DFT results

formula	system	theory	remark	result
amorphous Si3N4 with 4.3 NH2 and 4.3 NH per nm²	reaction N-H* + SiHCl3 → N-SiHCl2* + HCl, 1.16 nm² cell, gas at 10 Pa	transition-state theory on r²SCAN+rVV10	this method missed its lab check on sticking probabilities; includes a surface proton's move; its edge-sharing tetrahedra may be unusually reactive; one patch of a glass that a learned potential made; the adsorbed by-product has given its proton to another atom; the slab has a lower form	log10 of net reaction events per site per second at 150 °C, disregarding competing reactions 3.3; log10 of net reaction events per site per second at 250 °C, disregarding competing reactions 2.5; log10 of net reaction events per site per second at 350 °C, disregarding competing reactions 1.9; log10 of net reaction events per site per second at 450 °C, disregarding competing reactions 1.5
clean Ru(0001) surface	reaction Ru(tmm)(CO)3 → C7H5O3Ru* + H* (by C-H scission; Ru(tmm)(CO)3 = tricarbonyl(trimethylenemethane)ruthenium) at a full inhibitor layer of butylamine (bound by BuNH2 → C4H10N* + ½ H2; 2.5 per nm²), surface cell area 1.57 nm², p = 10 Pa	transition-state theory on optB88-vdW//r²SCAN+rVV10	not checked against measurements; assumes that the H is carried off; the inhibitors move aside, over an unknown barrier; with estimated vibrations	log10 of net reaction events per site per second at 150 °C, disregarding competing reactions 0.4; log10 of net reaction events per site per second at 250 °C, disregarding competing reactions 0.1; log10 of net reaction events per site per second at 350 °C, disregarding competing reactions -0.1
bare Co(0001)	reaction MoO2Br2 → MoOBr2* + O*, 0.84 nm² cell, gas at 10 Pa	transition-state theory on rev-vdW-DF2//r²SCAN+rVV10	this method missed its lab check on sticking probabilities; from a constrained structure, not a true saddle; the adsorbed molecule has a nearly broken bond; the product can fall back, so it assumes a further step that takes 1 s; with estimated vibrations	log10 of net reaction events per site per second at 150 °C, disregarding competing reactions -6.4; log10 of net reaction events per site per second at 250 °C, disregarding competing reactions -5.2; log10 of net reaction events per site per second at 350 °C, disregarding competing reactions -4.4; log10 of net reaction events per site per second at 450 °C, disregarding competing reactions -3.9
SiOCH, modeled as methylated amorphous SiO2 with 2.8 Si-CH3 and 1.4 OH per nm²	reaction O-H* + AlHMe2 → O-AlHMe* + CH4 (AlHMe2 = hydridodimethylaluminium), surface cell area 1.45 nm², p = 10 Pa	transition-state theory on r²SCAN+rVV10	this method missed its lab check on sticking probabilities; one patch of a glass that a learned potential made; the slab may have a lower form; with estimated vibrations	log10 of net reaction events per site per second at 150 °C, disregarding competing reactions 4.5; log10 of net reaction events per site per second at 250 °C, disregarding competing reactions 4.4; log10 of net reaction events per site per second at 350 °C, disregarding competing reactions 3.9; log10 of net reaction events per site per second at 450 °C, disregarding competing reactions 3.4